evGW0@PBEsol run on trigonal ScGe2SbTe5 [P3m1] finished: theoretical VBM–CBM gap = 0.66 eV
HSE06 run on TiPt3 [Pmmn] finished: theoretical VBM–CBM gap = 0.00 eV
r2SCAN+SOC run on MoFe4Au [F-43m], +2% biaxial strain in the (001) plane (remark: doubtful) finished: theoretical VBM–CBM gap = 0.00 eV
r2SCAN+D3(BJ) run on SnMo3S7Te [P3m1], +4.5% shear strain between [1-100] and [0001] finished: theoretical VBM–CBM gap = 0.00 eV
HSE06 run on SrSn3Ti4O12 [Amm2], -1.5% uniaxial strain along [010] finished: theoretical VBM–CBM gap = 2.40 eV
rev-vdW-DF2 run on monoclinic Pb3As2O8 [C2/m] (remark: doubtful: it relaxed to a cell whose proportions differ from the given one's by over 8%) finished: theoretical VBM–CBM gap = 3.13 eV
HSE06 run on Ga4AlP5 [R3m], +2.4% biaxial strain in the (0001) plane finished: theoretical VBM–CBM gap = 2.07 eV
HSE12s run on monoclinic KTlO [C2/m], uniaxial strain ∥ [100]: +0.8% finished: theoretical VBM–CBM gap = 1.81 eV
M06-SX run on tetragonal AuGaSe2 [P42/m] finished: theoretical VBM–CBM gap = 3.67 eV
TM run on cubic TaPt3 [Pm-3m] finished: theoretical VBM–CBM gap = 0.00 eV
M06-SX run on tetragonal indium sesquitelluride [I41md] finished: theoretical VBM–CBM gap = 2.05 eV; vs expt.: In2Te3 (F-43m): band gap 1.0 eV (298 K)
HSE06 run on thortveitite-type zinc pyrovanadate, -1.5% (001) biaxial strain finished: theoretical VBM–CBM gap = 3.85 eV
HSE06 run on orthorhombic CsMg3CdBi3 [Pmm2] finished: theoretical VBM–CBM gap = 0.92 eV
r2SCAN+D3(BJ) run on C3H3BrN2O3 [P21/m] finished: theoretical VBM–CBM gap = 3.32 eV
r2SCAN+SOC run on tetragonal Nb8Au [I4/mmm], +2% biaxial strain parallel to (001), zero out-of-plane strain finished: theoretical VBM–CBM gap = 0.00 eV
r2SCAN0 run on PtZnC4N4 [P42/mcm], at 3 GPa finished: theoretical VBM–CBM gap = 6.09 eV